First-principles data

With HSE06 on r2SCAN geometries, we obtain for an H atom (of a hydroxyl; nearest O at 0.985 and 1.71 Å; its O has Zn at 1.98 Å (which has 4 O), In at 2.06 Å (5 O)) at interstitial H (charge +1; as a hydroxyl; nearest metals Zn at 2.3 Å, Ga at 2.5 Å, Zn at 2.5 Å, In at 2.6 Å and Zn at 2.9 Å) in amorphous phase of In-Ga-Zn-O with 1:1:4 cation stoichiometry (remark: such values missed their lab check, which had only other elements; a learned potential made the glass; includes a lasting rearrangement of the glass) an electric quadrupole coupling constant C_Q of the ²H nucleus of 0.225 MHz and an EFG asymmetry parameter η of 0.07.